Calculated properties

* clean Pt(111) surface, one impact of a neutral 6.8 eV Xe atom, incident at 30° from the normal, on a line that passes 0.41 Å from Pt at the top and 0.81 Å from Pt 2.3 Å below the top, slab at 0 K, depths below the host's highest atom, negative above it: r²SCAN molecular dynamics (remark: one trajectory, not a mean) kinetic energy of the substrate at t = 129.6 fs 3.07 eV, kinetic energy of the substrate at t = 171.6 fs 2.44 eV, kinetic energy of the substrate at t = 207.6 fs 1.76 eV, kinetic energy of the substrate at t = 243.6 fs 1.78 eV, kinetic energy of the substrate at t = 279.6 fs 1.87 eV, kinetic energy of the substrate at t = 321.6 fs 2.14 eV
* clean W(100) surface, one impact of a neutral 25 eV He atom, 0° off-normal, 0 K slab, initial line of flight 0.70 Å from W in the top layer and 1.64 Å from W at z = 1.5 Å, depth z positive into the slab from the outermost host atom: r²SCAN molecular dynamics (remark: one trajectory, not a mean) kinetic energy of the substrate at t = 10.8 fs 0.80 eV, kinetic energy of the substrate at t = 12.8 fs 0.85 eV, kinetic energy of the substrate at t = 19 fs 0.86 eV, kinetic energy of the substrate at t = 25 fs 0.79 eV, kinetic energy of the substrate at t = 31.1 fs 0.76 eV, kinetic energy of the substrate at t = 36.9 fs 0.62 eV
* p(2×2) asymmetric-dimer model of clean Si(100), one impact of a neutral 12 eV H atom, incident along the normal, aimed at a point 0.1 Å from the middle of the widest gap between the top atoms, on a line that passes 2.00 Å from Si 1.4 Å below the top and 0.10 Å from Si 2.7 Å below the top, slab at 0 K, depths below the host's highest atom, negative above it: r²SCAN molecular dynamics (remark: one trajectory, not a mean) kinetic energy of the substrate at t = 59.5 fs 0.69 eV
* fluorinated monoclinic HfO2(-111), with 18.3 F per nm², one impact of a neutral 25 eV H atom, incident along the normal, on a line that passes 1.14 Å from F 1.0 Å above the top and 1.30 Å from Hf 0.5 Å below the top, slab at 0 K, depths below the host's highest atom, negative above it: r²SCAN molecular dynamics (remark: one trajectory, not a mean) kinetic energy of the substrate at t = 42.8 fs 1.19 eV, kinetic energy of the substrate at t = 84.1 fs 1.40 eV